DFT results

PBEsol predicts that alpha-alane (aluminum hydride) has a c-axis length of 11.74 Å, a ρ of 1.581 g/cm3, a ⟨dNN⟩ of 1.722 Å, a shortest Al nearest-neighbour distance of 1.722 Å and a maximum distance from Al to its first-shell neighbors of 1.722 Å. In experiments on it, a = 4.449, c = 11.804 Å (α) and the density is 1.48 g/cm³.